At the PET-OMAD-S (machine-learned potential) level, a neutral Hg monovacancy (VHg) in cubic Na2HgSn (F-43m, cubic) (32-atom cell, from the pure elements) shows a defect formation energy of 1.07 eV.